Computed values

trigonal Sn4Au3Co in P-3m1, No. 164
functional: r²SCAN+rVV10
average DOS within approximately ±0.2 eV of the Fermi level: 0.389 states/eV per atom

B2 lanthanum antimonide
functional: AM05+SOC
average DOS within approximately ±0.2 eV of the Fermi level: 0.802 states/eV per atom
average electron speed at the Fermi level: 2.965 10⁵ m/s

2H-tantalum disulfide, uniaxial strain ∥ [1-100]: +2.4%, transverse dimensions constant
functional: rVV10
average DOS within approximately ±0.2 eV of the Fermi level: 0.861 states/eV per atom
energy relative to the unstrained structure: 6.710 meV/atom
uniaxial normal stress (compression negative): 4.271 GPa

tetragonal Cu2NiTaTi in P4/nmm, No. 129, -3.6% (110) biaxial strain, out-of-plane dimension fixed
functional: mTASK
average DOS within approximately ±0.2 eV of the Fermi level: 0.431 states/eV per atom

MnFe4Pd2Ni in P4/mmm
functional: DFT-LDA
average DOS within approximately ±0.2 eV of the Fermi level: 0.881 states/eV per atom
spin polarisation in the vicinity of the Fermi level: -37.75 %
highest spin moment of any atom: 3.053 μB

MgLa4Ag2Zn in R-3m
functional: r²SCAN+D3(BJ)-ATM
average DOS within approximately ±0.2 eV of the Fermi level: 1.019 states/eV per atom

tetragonal Pd3RuGe2Si2 in P4mm, No. 99, +1.5% equibiaxial strain in (001)
functional: MS0
average DOS within approximately ±0.2 eV of the Fermi level: 0.200 states/eV per atom
spin polarisation in the vicinity of the Fermi level: 13.77 %
highest spin moment of any atom: 0.572 μB

rhombohedral Al3Se2 in R-3m, No. 166
functional: MS1
average DOS within approximately ±0.2 eV of the Fermi level: 0.297 states/eV per atom